Calculated properties

Within HSE06+D3(BJ), Bi substituting for Se (site 3 of 4) in TaSe2 (P-6m2) (1 in 24) (remark: doubtful: it includes the strain energy of another functional's geometry) is found to have an energy of substitution of 2.27 eV.

Within r²SCAN+SOC, Br substituting for Te in stannite Cu2HgSiTe4 (I-42m) (1 in 16) (remark: doubtful: it includes the strain energy of another functional's geometry) is found to have an energy of substitution of 0.45 eV.

Within r²SCAN+D3(BJ), manganese at the bismuth position (MnBi) in Bi2Sb2SeTe5 (No. 12) (1 of 6 replaced) is found to have an energy of substitution of -0.26 eV.

Tellurium at the sulfur position (TeS) (site 2 of 3) in BeZn5S3Se3 (No. 8) (1 of 9 replaced) was studied in SCAN+rVV10 (remark: doubtful: it includes the strain energy of another functional's geometry), where its energy of substitution equals 1.35 eV.

Within PET-OMAD-S (machine-learned potential), Al substituting for Ga in BaMg2Ag2Ga2 (R-3m) (1 in 8) is found to have an energy of substitution of 0.36 eV.

Within r²SCAN, copper at the gold position (CuAu) in LiAuP2 (No. 9) (1 of 10 replaced) is found to have an energy of substitution of 0.64 eV.

Within PET-MAD-S 1.6 (machine-learned potential), Se substituting for Te (next to 2 Bi, 3 K and 1 Sc) in K2ScBiTe4 (P2/m) (1 in 16) is found to have an energy of substitution of -0.42 eV.

In substituting for Ge in MnCo2Ge (Fm-3m) (1 in 8) was studied in PET-OMat-S (machine-learned potential), where its energy of substitution equals 1.20 eV.

Chlorine at the selenium position (ClSe) (site 2 of 4) in HfSnS2Se2 (No. 156) (1 of 16 replaced) was studied in rVV10, where its energy of substitution equals -1.08 eV.

Arsenic at the sulfur position (AsS) in PdS (palladium sulfide) (No. 164) (doped at 1 in 18, biaxially strained by +2% in the (0001) plane) was studied in PET-MAD-S 1.6 (machine-learned potential), where its energy of substitution equals -0.26 eV.

Antimony at the germanium position (SbGe) in Mg3PtAl3Ge2 (No. 189) (1 of 6 replaced) was studied in LAK (remark: doubtful: it includes the strain energy of another functional's geometry), where its energy of substitution equals 0.26 eV.

Selenium at the mercury position (SeHg) in cinnabar-type mercuric oxide (1 of 12 replaced) was studied in TM (remark: doubtful: it includes the strain energy of another functional's geometry), where its energy of substitution equals 1.08 eV.